Calculated properties

We ran a collision-limit estimate on ωB97M(2)//PBE0-D3(BJ) on the gas-phase reaction In(NMe2)3 → In(NMe2)2 + NMe2 (remark: not checked against measurements) and found that its maximum possible log10 k∞ at 300 °C, k∞ in s⁻¹ is -1.3 and its maximum possible log10 k∞ at 400 °C, k∞ in s⁻¹ is 1.9. We ran a collision-limit estimate on PBE0-D3(BJ) on the gas-phase reaction Pt(CO)3(PH3) → Pt(CO)2(PH3) + CO (remark: not checked against measurements) and found that its maximum possible log10 k∞ at 200 °C, k∞ in s⁻¹ is 10.2, its maximum possible log10 k∞ at 300 °C, k∞ in s⁻¹ is 11.6 and its maximum possible log10 k∞ at 400 °C, k∞ in s⁻¹ is 12.6. We ran a collision-limit estimate on ωB97M-V//PBE0-D3(BJ) on the gas-phase reaction Hf(SiH3)4 → Hf(SiH3)3 + SiH3 (remark: not checked against measurements) and found that its maximum possible log10 k∞ at 400 °C, k∞ in s⁻¹ is -1.0. We ran a collision-limit estimate on PBE0-D3(BJ) on the gas-phase reaction Sc(SiH3)3 → Sc(SiH3)2 + SiH3 (remark: not checked against measurements) and found that its maximum possible log10 k∞ at 200 °C, k∞ in s⁻¹ is -5.2, its maximum possible log10 k∞ at 300 °C, k∞ in s⁻¹ is -1.1 and its maximum possible log10 k∞ at 400 °C, k∞ in s⁻¹ is 1.7. We ran a collision-limit estimate on ωB97M(2)//PBE0-D3(BJ) on the gas-phase reaction MgCp(NMe2) → MgCp + NMe2 (remark: not checked against measurements) and found that its maximum possible log10 k∞ at 200 °C, k∞ in s⁻¹ is -12.3, its maximum possible log10 k∞ at 300 °C, k∞ in s⁻¹ is -7.0 and its maximum possible log10 k∞ at 400 °C, k∞ in s⁻¹ is -3.2. When the gas-phase reaction LaCp2(vinyl) → LaCp2 + vinyl is calculated with a collision-limit estimate on ωB97M(2)//PBE0-D3(BJ) (remark: not checked against measurements), the maximum possible log10 k∞ at 200 °C, k∞ in s⁻¹ is -17.0, the maximum possible log10 k∞ at 300 °C, k∞ in s⁻¹ is -10.6 and the maximum possible log10 k∞ at 400 °C, k∞ in s⁻¹ is -6.2. When the gas-phase reaction LaCp2(SiMe3) → LaCp2 + SiMe3 is calculated with a collision-limit estimate on r²SCAN-D4//PBE0-D3(BJ) (remark: not checked against measurements), the maximum possible log10 k∞ at 200 °C, k∞ in s⁻¹ is -2.5, the maximum possible log10 k∞ at 300 °C, k∞ in s⁻¹ is 1.5 and the maximum possible log10 k∞ at 400 °C, k∞ in s⁻¹ is 4.3. We ran a collision-limit estimate on CCSD(T)//PBE0-D3(BJ) on the gas-phase reaction MoCl4(NCMe)2 → MoCl4(NCMe) + MeCN (NCMe: acetonitrile) (remark: not checked against measurements) and found that its maximum possible log10 k∞ at 200 °C, k∞ in s⁻¹ is 12.8. We ran a collision-limit estimate on CCSD(T)//PBE0-D3(BJ) on the gas-phase reaction CoF3 → CoF2 + F (remark: not checked against measurements; a large T1 diagnostic; the program warned about an electronic state) and found that its maximum possible log10 k∞ at 200 °C, k∞ in s⁻¹ is -16.6, its maximum possible log10 k∞ at 300 °C, k∞ in s⁻¹ is -10.9 and its maximum possible log10 k∞ at 400 °C, k∞ in s⁻¹ is -6.9. When the gas-phase reaction Nb(SiH3)F4 → NbF4 + SiH3 is calculated with a collision-limit estimate on CCSD(T)//PBE0-D3(BJ) (remark: not checked against measurements), the maximum possible log10 k∞ at 200 °C, k∞ in s⁻¹ is -1.4, the maximum possible log10 k∞ at 300 °C, k∞ in s⁻¹ is 2.0 and the maximum possible log10 k∞ at 400 °C, k∞ in s⁻¹ is 4.3. We ran a collision-limit estimate on CCSD(T)//PBE0-D3(BJ) on the gas-phase reaction BCl2(Me-amd) → BCl2 + Me-amd (Me-amd: N,N'-dimethylacetamidinato) (remark: not checked against measurements; the program warned about an electronic state) and found that its maximum possible log10 k∞ at 200 °C, k∞ in s⁻¹ is -36.9, its maximum possible log10 k∞ at 300 °C, k∞ in s⁻¹ is -27.0 and its maximum possible log10 k∞ at 400 °C, k∞ in s⁻¹ is -20.0. We ran a collision-limit estimate on r²SCAN-D4//PBE0-D3(BJ) on the gas-phase reaction AlMeCl2(NCMe) → AlMeCl2 + MeCN (NCMe: acetonitrile) (remark: not checked against measurements) and found that its maximum possible log10 k∞ at 200 °C, k∞ in s⁻¹ is 6.2, its maximum possible log10 k∞ at 300 °C, k∞ in s⁻¹ is 8.2 and its maximum possible log10 k∞ at 400 °C, k∞ in s⁻¹ is 9.5.